Simulation summary

Within LDA, Ta2Te8ICl (P1, no. 1) (remark: doubtful: it includes the strain energy of another functional's geometry) is found to have an E_mix (ref. TaTe4I and TaTe4Cl, both P-1) of 6.239 meV/atom.